- Rb2KPdF6 in I4/m, neutral K-on-Rb antisite, 30-atom cell: HSE06 density of states within about 0.4 eV of the Fermi energy 0.279 states/eV per atom
- Pt5PdTe12 in C2/m, Cl substituting for Te (site 1 of 4), 1 in 24: HSE06+D3(BJ) density of states within about 0.4 eV of the Fermi energy 0.288 states/eV per atom
- HfZrPd₂Cu₂Al₂ in P4̄m2: r²SCAN+SOC density of states within about 0.4 eV of the Fermi energy 0.389 states/eV per atom
- Fe3Ge in Fm-3m, Ag substituting for Fe (next to 4 Fe and 4 Ge), 8.33% Ag: r2SCAN density of states within about 0.4 eV of the Fermi energy 0.642 states/eV per atom, spin polarization near the Fermi level -43.16 %, net magnetic moment of the simulation cell (spin only) 27.65 μB, maximum site-projected spin moment 2.815 μB
- Ti5O2 in C2/c: LDA density of states within about 0.4 eV of the Fermi energy 0.685 states/eV per atom
- CaCuF₅ in P1̄, substitutional lanthanum impurity at the calcium site (LaCa), 1 in 4: r2SCAN (remark: not the ground state) density of states within about 0.4 eV of the Fermi energy 0.071 states/eV per atom, spin polarization near the Fermi level -97.88 %, net magnetic moment of the simulation cell (spin only) 7 μB, maximum site-projected spin moment 1.181 μB
- pentatantalum trisilicide in Fmmm, substitutional bismuth impurity at the silicon site (BiSi) (9-fold site), 1 in 12: PBEsol density of states within about 0.4 eV of the Fermi energy 0.413 states/eV per atom
- Sc₂Ti₂Sn₂O in I4/mmm, substitutional fluorine impurity at the oxygen site (FO), 1 in 5: r2SCAN density of states within about 0.4 eV of the Fermi energy 0.858 states/eV per atom
- BaIrNiSi₂ in I4̄m2: LDA density of states within about 0.4 eV of the Fermi energy 0.562 states/eV per atom
- MgY₂CoC in P4/mmm, substitutional palladium impurity at the cobalt site (PdCo), 16.7% Pd: r2SCAN density of states within about 0.4 eV of the Fermi energy 0.573 states/eV per atom
- TiAl2 in I41/amd, Cr substituting for Al (next to 8 Al and 4 Ti), 1 in 16: HSEsol density of states within about 0.4 eV of the Fermi energy 0.355 states/eV per atom
- Sr₃Pd₄Sb₄ in Immm, neutral palladium self-interstitial (Pdᵢ), 33-atom cell: r²SCAN+SOC density of states within about 0.4 eV of the Fermi energy 0.418 states/eV per atom